First-principles data

Crystal	Symmetry	System	Theory	E_vac − E_F [eV]
Au3In3Sb	R-3	(10-11) surface, 13.2 Å film	r2SCAN	4.29